[G0W0+BSE] InZnF3 in Pm-3m, no. 221: refractive index at 589 nm with excitons = 1.973
[HSE06+BSE] wurtzite GaN in P63mc, -2.4% uniaxial strain along [1-100]: refractive index at 589 nm with excitons = 2.447 [observed: unstrained GaN (hexagonal, P63mc): refractive index 2.4]
[HSE06+BSE] BeZn3S4 in P-4m2, no. 115: refractive index at 589 nm with excitons = 2.526
[G0W0+BSE] AlB3N4 in P-4m2, -1.5% uniaxial strain along [110]: refractive index at 589 nm with excitons = 2.151
[HSE06+BSE] ordered Ga0.25Al0.75N in P-4m2, no. 115: refractive index at 589 nm with excitons = 2.264
[HSE06+BSE] Ca2SnO4 (calcium orthostannate) in Pbam, no. 55, +3% (001) biaxial strain, out-of-plane dimension fixed: refractive index at 589 nm with excitons = 2.037
[HSE06+BSE] MgSe in P42/mnm: refractive index at 589 nm with excitons = 2.340 [observed: MgSe (halite type, Fm-3m): refractive index 2.48 (at 589 nm)]
[G0W0+BSE] LaPbSbO6 in P312, no. 149, external pressure of 20 GPa: refractive index at 589 nm with excitons = 1.983
[HSE06+BSE] YK2BiSeS3 in Pm: refractive index at 589 nm with excitons = 2.934
[HSE06+BSE] Sr3ZnO4 in Cmmm, no. 65: refractive index at 589 nm with excitons = 2.137
[HSE06+BSE] zinc-blende beryllium selenide in F-43m, no. 216, (110) plane strained biaxially by -1.6%: refractive index at 589 nm with excitons = 2.638
[HSE06+BSE] ordered Ga0.5Al0.5N in P4/mmm, no. 123, (100) plane strained biaxially by -1%: refractive index at 589 nm with excitons = 2.503
[HSE06+BSE] Ca2ThS4 in Cmmm, no. 65: refractive index at 589 nm with excitons = 2.436
[HSE06+BSE] LaScIn2O6 in R-3, no. 148, ε_[11-20] = +1.6%, uniaxial: refractive index at 589 nm with excitons = 2.059
[HSE06+BSE] K2Mg2Si2O7 in P-31m: refractive index at 589 nm with excitons = 1.751
[HSE06+BSE] CsPN2 in Fd-3m, no. 227: refractive index at 589 nm with excitons = 2.288
[HSE06+BSE] ordered Mg0.5Zn0.5O in Pmn21, no. 31, (001) plane strained biaxially by +0.8%: refractive index at 589 nm with excitons = 1.927
[HSE06+BSE] Ac2O3 (actinium oxide) in P-3m1, no. 164, external pressure of 8 GPa: refractive index at 589 nm with excitons = 2.221
[HSE06+BSE] BaSr2O3 in P-3m1, no. 164: refractive index at 589 nm with excitons = 2.043
[HSE06+BSE] ordered Mg0.75Zn0.25O in Cmmm, no. 65, external pressure of 6 GPa: refractive index at 589 nm with excitons = 1.893
[HSE06+BSE] zinc-blende aluminum nitride, external pressure of 3 GPa: refractive index at 589 nm with excitons = 2.256 [observed: AlN (phase not stated) at ambient pressure: refractive index 2.2 (visible light)]
[HSE06+BSE] ferroelectric orthorhombic hafnium oxide, (001) plane strained biaxially by -3%: refractive index at 589 nm with excitons = 2.258 [observed: unstrained HfO2 (phase not stated): refractive index 1.95 (infrared)]
[HSE06+BSE] LiIn2NbO6 in R3: refractive index at 589 nm with excitons = 2.242
[HSE06+BSE] Li2MgI4 in Cmmm, no. 65, lattice parameters set to Li2CdI4 values: refractive index at 589 nm with excitons = 2.176